At the AM05 level, V4Co3Ni5Sn4 in P-43m (remark: doubtful: it includes the strain energy of another functional's geometry) shows a formation energy per atom of -0.13 eV per atom.
At the PBEsol level, AlC<sub>2</sub>Nb<sub>4</sub>Ti in P-6m2, No. 187 shows a formation energy per atom of -0.46 eV per atom.